First-principles data

compound & case & method & remark & Drude effective mass in the c direction of the dopant-free host with the same number of electrons in rigid bands [m₀] & in-plane (⊥ c) electron optical mass for the rigid-band host at equal carrier concentration [m₀] \\
\hline
R3m-phase InGaZnO$_{4}$ doped on the O site at H/(H + O) = 2.78 at.% (1.4×10²¹ H atoms/cm³) & crystal with Ga and Zn in separate layers, periodic array of neutral dopants, site beside 1 Ga and 3 Zn, at the undoped r2SCAN lattice, site symmetry m, no spin-orbit coupling & DFT-r2SCAN & the same calculation in HSE06 missed its lab check & 0.519 & 0.444 \\